## beta-gallium sesquioxide (C2/m), carbon–nitrogen complex (C_O–N_O), charge 0, spin 1/2, on the O site with 3 Ga at a mean 1.87 Å and the O site with 3 Ga at a mean 1.87 Å, about Cs symmetry, nucleus: Ga with 3 O at 1.83 to 1.84 Å and 1 N at 1.97 Å, 2.75 Å from the atom with the most spin, mean of 2 alike
PBEsol on HSE06 geometries results
remark: this charge is never the stable one
quadrupole coupling eQVzz/h of ⁶⁹Ga: -18.2 MHz
net spin on the atom (in its Voronoi cell): 0.026 electrons

## gallium mononitride, titanium incorporated on the gallium sublattice (Ti_Ga), charge 0, spin 1/2, about Cs symmetry, nucleus: Ga with 4 N at 1.94 to 1.96 Å, 3.16 Å from the atom with the most spin, mean of 2 alike
DD-PBE0 on HSE06 geometries results
quadrupole coupling eQVzz/h of ⁶⁹Ga: -2.91 MHz
net spin on the atom (in its Voronoi cell): 0.005 electrons

## indium gallium zinc oxide (P2/m), indium vacancy defect (Vac_In), Ga and Zn ordered in rows, charge -2, spin 1/2, on the In site with 6 O at a mean 2.19 Å, about Cs symmetry, nucleus: Ga with 5 O at 1.87 to 2.19 Å, 3.7 Å from the atom with the most spin, mean of 2 alike
PBEsol on HSE06 geometries results
quadrupole coupling eQVzz/h of ⁶⁹Ga: 8.65 MHz
net spin on the atom (in its Voronoi cell): 0.000 electrons